r2SCAN run on Nb7Ge (space group P4/mmm, No. 123), no spin finished: E_form = -0.2 eV per atom
r2SCAN+U run on Na3SrCrW2ReO12 (space group P1, No. 1) finished: E_form = -2.3 eV per atom
r2SCAN+rVV10 run on NbSeF2 (space group P-1) finished: E_form = -2.4 eV per atom
r2SCAN run on Cd4Sb2O9 (space group P-3c1, No. 165) finished: E_form = -1.4 eV per atom
r2SCAN run on AcTiO3 (space group Pm-3m, No. 221) finished: E_form = -3.5 eV per atom
r2SCAN+rVV10 run on HfNiAs2 (space group P63/mmc, No. 194) finished: E_form = -0.7 eV per atom
r2SCAN+U+rVV10 run on TiTaF7 (space group I4mm) finished: E_form = -3.4 eV per atom
r2SCAN+rVV10 run on Mn2Au3 (space group I4/mmm, No. 139) finished: E_form = -0.3 eV per atom
r2SCAN run on SrNb (space group Pbcm, No. 57) finished: E_form = 0.1 eV per atom
r2SCAN run on AlSiCN (space group P3m1, No. 156) finished: E_form = -0.9 eV per atom
r2SCAN run on Nb5N4 (space group Cm, No. 8) finished: E_form = -1.1 eV per atom
r2SCAN+rVV10 run on SnIr2O6 (space group Pmn21, No. 31) finished: E_form = -1.3 eV per atom
r2SCAN run on Ba2SrFeN3 (space group C2/m, No. 12) finished: E_form = -0.6 eV per atom
r2SCAN run on Na2Ba2Sr5Si16 (space group P1, No. 1) finished: E_form = -0.3 eV per atom
r2SCAN run on Nb6Mn6BeGeSi2As2 (space group P3, No. 143) finished: E_form = -0.5 eV per atom
r2SCAN run on FrWCl7 (space group P63/mmc, No. 194) finished: E_form = -1.2 eV per atom